Simulation summary

HISS predicts that interstitial H in amorphous In-Hf-Zn-O with an In:Hf:Zn atomic ratio of 3:1:2 (per-site values, averaged) (remark: a learned potential made the glass; not checked against measurements; leaves out levels buried in the valence band, so may be too shallow; some of its traps are shallow in r2SCAN, and may ionise in a larger cell) has a filled Kohn-Sham defect level relative to the conduction band minimum (charge -1, as a hydroxyl beside two trapped electrons) of -1.58 eV.